Simulation summary

tetragonal GaPSe4 [P-42c], external pressure of 1.5 GPa | HSE06+D3 | lowest optical-branch frequency at the BZ center (negative for an imaginary mode): 46.77 cm⁻¹
Hf4RhZn [P4/mmm], +1% biaxial strain in the (001) plane | DFT-PBEsol | lowest optical-branch frequency at the BZ center (negative for an imaginary mode): 61.71 cm⁻¹
tetragonal ordered Ti2Ge0.5Si0.5 [I422] | DFT-PBEsol | lowest optical-branch frequency at the BZ center (negative for an imaginary mode): 138.6 cm⁻¹ | phonon-limited basal-plane resistivity at 300 K: 36.12 μΩ cm | c-axis resistivity due to electron-phonon scattering at 300 K: 18.69 μΩ cm | electron-phonon coupling strength λ: 0.242 | electron mean free path λ (300 K): 7.357 nm
tetragonal ordered Li0.5Rb0.5NaSe [P4mm] | PET-OMat-S+D3(BJ) (machine-learned potential) | lowest optical-branch frequency at the BZ center (negative for an imaginary mode): -96.64 cm⁻¹
ZrTiGe2O8 [Immm], at 5 GPa | SG4 | lowest optical-branch frequency at the BZ center (negative for an imaginary mode): 24.45 cm⁻¹
rhombohedral ZnPbF6 [R-3], +3% strain along the [1-100] axis, no transverse cell relaxation | DFT-r2SCAN | lowest optical-branch frequency at the BZ center (negative for an imaginary mode): 113.4 cm⁻¹
tetragonal CaLiIn5 [P4/mmm] | PET-MAD-S 1.6 (machine-learned potential) | lowest optical-branch frequency at the BZ center (negative for an imaginary mode): 51.40 cm⁻¹
tetragonal RuSi2 [I4/mcm], lattice parameters set to CoSi2 values | DFT-r2SCAN | lowest optical-branch frequency at the BZ center (negative for an imaginary mode): -118.9 cm⁻¹
orthorhombic Zr2TiSiO8 [C222] | PET-OMAD-S (machine-learned potential) | lowest optical-branch frequency at the BZ center (negative for an imaginary mode): -35.78 cm⁻¹
tetragonal ScCoFeGe2 [I-4m2], (001) plane strained biaxially by -0.75% | DFT-r2SCAN | lowest optical-branch frequency at the BZ center (negative for an imaginary mode): 136.7 cm⁻¹
monoclinic Pd3TeS3Se2 [Cm] | DFT-r2SCAN | lowest optical-branch frequency at the BZ center (negative for an imaginary mode): 77.35 cm⁻¹
cubic MnAu2Ga [Fm-3m], +2.4% strain along the [110] axis, no transverse cell relaxation | MACE-MPA-0 (machine-learned potential) | lowest optical-branch frequency at the BZ center (negative for an imaginary mode): 65.98 cm⁻¹